When Nb2TaTe6 (space group C2/m) is calculated with r2SCAN+rVV10, the mean Bader charge (Ta) is 1.38 e, the mean Bader charge (Nb) is 1.16 e and the mean Bader charge (Te) is -0.62 e. When ReNa3O5 (space group P3_121) is calculated with r2SCAN shifted to the HSE06 gap, the onset of direct absorption at 1 per μm is 4.05 eV, the calculated onset above band gap is 0.04 eV, the onset of direct absorption at 10 per μm is 4.65 eV, the direct absorption at 589 nm is 0.00 per μm and the efficiency of an ideal solar cell 0.5 μm thick by direct absorption is 0.0 %. When BaNbO16I5 (space group Cc) is calculated with DFT-r2SCAN, the elastic constant (C44) is 24.3 GPa, the elastic constant (C55) is 15.7 GPa, the elastic constant (C66) is 21.8 GPa, the elastic constant (C15) is -1.2 GPa, the elastic constant (C25) is -0.7 GPa and the elastic constant (C35) is 4.9 GPa. When NiMgCuF6 (space group P4_2nm) is calculated with DFT-HSE06, the calculated least direct gap is 4.30 eV. When Al4FeY (space group Pmma) is calculated with DFT-r2SCAN, the states at the Fermi level is 0.37 per eV per atom. When V2YGdO8 (space group I-4m2) is calculated with DFT-r2SCAN, the site moments (Gd) is 6.87 μB. We ran DFT-r2SCAN on ZnNi4La2Si3 (space group P-4m2) and found that its plasma frequency is 3.89 eV, its rms Fermi velocity is 4.29 ×10⁵ m/s, its resistivity times mean free path is 14.5 ×10⁻¹⁶ Ω m², its lowest plasma frequency is 2.85 eV, its highest plasma frequency is 4.32 eV and its resistivity times mean free path along best axis is 11.8 ×10⁻¹⁶ Ω m². When 21H-SiC (space group P3m1) is calculated with DFT-r2SCAN, the elastic constant (C11) is 523 GPa, the elastic constant (C12) is 110 GPa, the elastic constant (C13) is 51.9 GPa, the elastic constant (C33) is 575 GPa, the elastic constant (C44) is 175 GPa and the elastic constant (C14) is 7.9 GPa. When AuBaSb3 (space group P2_1/m) is calculated with r2SCAN+rVV10, the elastic constant (C44) is 19.2 GPa, the elastic constant (C55) is 29.7 GPa, the elastic constant (C66) is 17.6 GPa, the elastic constant (C15) is 6.2 GPa, the elastic constant (C25) is 11.5 GPa and the elastic constant (C35) is -1.6 GPa. When PoCl (space group C2/m) is calculated with DFT-HSE06, the calculated least direct gap is 1.02 eV, the calculated band gap with spin-orbit coupling is 0.79 eV and the calculated least direct gap with spin-orbit coupling is 0.79 eV. When Zr2NiPdCu2Ga2 (space group P-4m2) is calculated with DFT-r2SCAN, the states at the Fermi level is 0.34 per eV per atom. We ran DFT-r2SCAN on Zn2Co4Mn (space group Cmmm) and found that its electrons per atom (filled shells, Mn 3d) is 5.8, its band centre from the Fermi level (filled shells, Mn 3d) is -2.36 eV, its electrons per atom (filled shells, Co 3d) is 7.8, its band centre from the Fermi level (filled shells, Co 3d) is -2.83 eV, its electrons per atom (filled shells, Zn 3d) is 10 and its band centre from the Fermi level (filled shells, Zn 3d) is -7.45 eV. When CrBa3N4 (space group Pbca) is calculated with DFT-r2SCAN, the r2SCAN gap without the coupling is 1.66 eV. We ran r2SCAN+U+rVV10 on MnCeLi2Cl8 (space group P2/m) and found that its mean Bader basin volume (Li) is 3.7 Å³, its mean Bader basin volume (Ce) is 17.6 Å³, its mean Bader basin volume (Mn) is 11.3 Å³ and its mean Bader basin volume (Cl) is 31.0 Å³. When SrMg2PtSi (space group I4mm) is calculated with DFT-r2SCAN, the resistivity times mean free path along worst axis is 29.9 ×10⁻¹⁶ Ω m². When ScAgF4 (space group Cmmm) is calculated with DFT-r2SCAN, the electron effective mass is 0.68 m_e.